First-principles data

We ran PBE0-D3(BJ) on the gas-phase reaction WF6(thf) → WF6 + THF (thf: tetrahydrofuran) and found that its r(W-O), leaving ligand, reactant geometry is 2.253 Å, its Wiberg-Mayer bond order to the leaving group (total) is 0.32, its relaxed force constant of the cleaved bond, before cleavage is 82 N/m, its sum of Bader atomic charges over the leaving ligand in the reactant is 0.14 e and its electronic bond dissociation energy without fragment relaxation is 127 kJ mol⁻¹. We ran PBE0-D3(BJ) on the gas-phase reaction WO → W + O (remark: spin-orbit coupling is treated only roughly; a ground state's spin is unsure) and found that its r(W-O), leaving ligand, reactant geometry is 1.643 Å, its Wiberg-Mayer bond order to the leaving group (total) is 2.37, its relaxed force constant of the cleaved bond, before cleavage is 1099 N/m, its sum of Bader atomic charges over the leaving ligand in the reactant is -0.81 e and its electronic bond dissociation energy without fragment relaxation is 643 kJ mol⁻¹.